Compound & Space group & Theory & E_form [eV per atom] \\
\hline
Zr5N2 & C2/m, #12 & DFT-r2SCAN & -1.16 \\